{"formula": "MoW2TaSe8", "sg": "Pmm2, no. 25", "case": "under biaxial strain of +2% in the (010) plane, other dimensions fixed", "xc": "rev-vdW-DF2", "remark": "doubtful", "N(E) within ~0.4 eV of EF [states/eV per atom]": 0.251}
{"formula": "AsI3", "case": "sheet", "xc": "WC", "calculated bandgap energy [eV]": 2.22}
{"formula": "Bi6PbTe10", "sg": "R-3m, no. 166", "case": "(0001) plane strained biaxially by -2.25%", "xc": "PET-MAD-S 1.6+D3(BJ) (machine-learned potential)", "strain energy [meV/atom]": 5.834, "direction-averaged in-plane stress σip (positive for tension) [GPa]": -1.226}
{"formula": "WTiS3Se", "sg": "P3m1, no. 156", "xc": "GFN1-xTB (tight binding)", "bulk modulus B0 [GPa]": 56}
{"formula": "CoPdGeSi", "sg": "Pmn21", "xc": "DFT (r2SCAN)", "remark": "doubtful: it includes the strain energy of another functional's geometry", "formation energy from the elements [eV atom⁻¹]": -0.31}
{"formula": "MnB2 (manganese diboride)", "sg": "P6/mmm, no. 191", "case": "under biaxial strain of +2.25% in the (0001) plane, other dimensions fixed", "xc": "DFT (PBEsol)", "N(E) within ~0.4 eV of EF [states/eV per atom]": 0.257, "largest atomic spin magnetic moment [Bohr magnetons]": 2.249, "direction-averaged in-plane stress σip (positive for tension) [GPa]": 15.31, "expt.": "unstrained MnB2 (P6/mmm): ordered moment = 2.6 μB (for Mn, 77 K)"}
{"formula": "GeSiO4", "sg": "F-43m", "xc": "RPBE", "calculated bandgap energy [eV]": 3.57}
{"formula": "Al2Cu3AgTi2", "sg": "Pm, no. 6", "xc": "DFT (PBE)", "magnetic moment [μB per atom]": 0.03}